Calculations on antisite phosphorus on the indium sublattice adjacent to antisite phosphorus on the indium sublattice in zinc-blende indium phosphide (charge -1, spin 1/2, about C1 symmetry, nucleus: In with 4 P at 2.54 to 2.66 Å, 4.39 Å from the atom with the most spin) with DD-PBE0 on HSE06 geometries (remark: this charge is never the stable one; the isotropic part lacks core polarization) yield a ¹¹⁵In isotropic hyperfine constant of 340 MHz and an axial component of the ¹¹⁵In hyperfine tensor, (A∥ − a_iso)/2 of 7.75 MHz. With PBEsol on HSE06 geometries, we obtain for zinc replacing indium adjacent to magnesium replacing indium in c-indium oxide (charge -1, spin 1/2, on the In site with 6 O at a mean 2.18 Å and the In site with 6 O at a mean 2.19 Å, about C1 symmetry, nucleus: In with 6 O at 2.14 to 2.26 Å, 2.26 Å from the atom with the most spin) (remark: this charge is never the stable one; the isotropic part lacks core polarization) a ¹¹⁵In isotropic hyperfine constant of -64.4 MHz and an axial component of the ¹¹⁵In hyperfine tensor, (A∥ − a_iso)/2 of -2.19 MHz.